Crystal; Symmetry; Case; Method; Result
monoclinic Mn5O8; No. 12; (1 0 0) surface plane, on: cation; r²SCAN+U; "adsorption energy of CO at a cation site -0.59 eV; adsorption energy of H2O at a cation site -0.96 eV; ΔΔE_ads(CO − H2O) at a metal/metalloid ion site 0.38 eV"
thenardite-type silver sulphate; -; (0 0 1) surface plane, on: cation; DFT-r2SCAN; "adsorption energy of CO at a cation site -0.70 eV; adsorption energy of H2O at a cation site -0.78 eV; ΔΔE_ads(CO − H2O) at a metal/metalloid ion site 0.08 eV"
Cu2V4O9; C2/c; (001) surface, on: cation; r²SCAN+U; "adsorption energy of CO at a cation site -1.22 eV; adsorption energy of H2O at a cation site -0.58 eV; ΔΔE_ads(CO − H2O) at a metal/metalloid ion site -0.64 eV"
monoclinic RhVO4 (rhodium vanadate); No. 4; (0 0 1) surface plane, on: cation; r²SCAN+U; "adsorption energy of CO at a cation site -1.90 eV; adsorption energy of H2O at a cation site -1.77 eV; ΔΔE_ads(CO − H2O) at a metal/metalloid ion site -0.13 eV"
triclinic Ba2Ru7O18; No. 2; (0 1 0) surface plane; DFT-r2SCAN; adsorption energy of CO at a cation site -1.20 eV
Mg4VO5; I4/m; (001) surface, on: cation; r²SCAN+U; "adsorption energy of CO at a cation site -1.26 eV; adsorption energy of H2O at a cation site -0.68 eV; ΔΔE_ads(CO − H2O) at a metal/metalloid ion site -0.58 eV"
orthorhombic CaTi2O4; No. 63; (1 3 0) surface plane, on: cation; r²SCAN+U; "adsorption energy of CO at a cation site -0.72 eV; adsorption energy of H2O at a cation site -0.82 eV; ΔΔE_ads(CO − H2O) at a metal/metalloid ion site 0.10 eV"
orthorhombic Ti2O3 (titanium sesquioxide); No. 71; (1 0 3) surface plane, on: cation, u: Ti 2.5; r²SCAN+U with 2.5 eV on Ti; adsorption energy of CO at a cation site -0.75 eV
monoclinic Co2Cr3O12; No. 14; (0 0 1) surface plane, on: cation; DFT-r2SCAN; "adsorption energy of CO at a cation site -1.29 eV; adsorption energy of H2O at a cation site -1.52 eV; ΔΔE_ads(CO − H2O) at a metal/metalloid ion site 0.23 eV"
orthorhombic VO (vanadium monoxide); No. 59; (0 1 0) surface plane, on: cation; r²SCAN+U; "adsorption energy of CO at a cation site -1.25 eV; adsorption energy of H2O at a cation site -0.71 eV; ΔΔE_ads(CO − H2O) at a metal/metalloid ion site -0.54 eV"
triclinic Cu2Ti8O17; No. 2; (1 0 0) surface plane, on: cation; r²SCAN+U; "adsorption energy of CO at a cation site -1.24 eV; adsorption energy of H2O at a cation site -0.77 eV; ΔΔE_ads(CO − H2O) at a metal/metalloid ion site -0.47 eV"
tetragonal CuNbWO6; No. 113; (0 0 1) surface plane, on: cation; DFT-r2SCAN; "adsorption energy of CO at a cation site -0.96 eV; adsorption energy of H2O at a cation site -0.55 eV; ΔΔE_ads(CO − H2O) at a metal/metalloid ion site -0.42 eV"
Zr11VO24; P1; (001) surface; r²SCAN+U; adsorption energy of CO at a cation site -0.48 eV
rhombohedral Cu2MoO4; No. 148; (21-31) surface plane, on: cation; r²SCAN+U; "adsorption energy of CO at a cation site -1.39 eV; adsorption energy of H2O at a cation site -0.75 eV; ΔΔE_ads(CO − H2O) at a metal/metalloid ion site -0.64 eV"
triclinic Cu3TiO4; No. 2; (0 1 0) surface plane, on: cation; r²SCAN+U; "adsorption energy of CO at a cation site -0.84 eV; adsorption energy of H2O at a cation site -0.90 eV; ΔΔE_ads(CO − H2O) at a metal/metalloid ion site 0.06 eV"
orthorhombic MgCoFeO4; No. 74; (1 1 0) surface plane, on: cation; DFT-r2SCAN; "adsorption energy of CO at a cation site -1.06 eV; adsorption energy of H2O at a cation site -0.91 eV; ΔΔE_ads(CO − H2O) at a metal/metalloid ion site -0.15 eV"
orthorhombic CaV3O4; No. 65; (0 2 1) surface plane, on: cation; r²SCAN+U; "adsorption energy of CO at a cation site -1.29 eV; adsorption energy of H2O at a cation site -0.80 eV; ΔΔE_ads(CO − H2O) at a metal/metalloid ion site -0.49 eV"
triclinic Ni37Os2O40; No. 2; (0 0 1) surface plane, on: cation; r²SCAN+U; adsorption energy of CO at a cation site -3.61 eV
monoclinic CuVO2; No. 12; (1 0 0) surface plane, on: cation; r²SCAN+U; "adsorption energy of CO at a cation site -0.70 eV; adsorption energy of H2O at a cation site -0.79 eV; ΔΔE_ads(CO − H2O) at a metal/metalloid ion site 0.09 eV"
monoclinic Cu2Ti4O9; No. 12; (1 1 0) surface plane, on: cation; r²SCAN+U; "adsorption energy of CO at a cation site -0.73 eV; adsorption energy of H2O at a cation site -0.94 eV; ΔΔE_ads(CO − H2O) at a metal/metalloid ion site 0.21 eV"
cubic CaV7O8; No. 225; (1 0 0) surface plane, on: cation; r²SCAN+U; "adsorption energy of CO at a cation site -1.39 eV; adsorption energy of H2O at a cation site -0.81 eV; ΔΔE_ads(CO − H2O) at a metal/metalloid ion site -0.58 eV"
triclinic AuIn3O6; No. 2; (1 1 0) surface plane; DFT-r2SCAN; adsorption energy of CO at a cation site -0.23 eV
tetragonal PbTcO3; No. 140; (1 1 4) surface plane, on: cation; DFT-r2SCAN; "adsorption energy of CO at a cation site -1.30 eV; adsorption energy of H2O at a cation site -0.84 eV; ΔΔE_ads(CO − H2O) at a metal/metalloid ion site -0.46 eV"
Cu2Ti5O11; P-1; (100) surface, on: cation; r²SCAN+U; "adsorption energy of CO at a cation site -1.43 eV; adsorption energy of H2O at a cation site -0.93 eV; ΔΔE_ads(CO − H2O) at a metal/metalloid ion site -0.50 eV"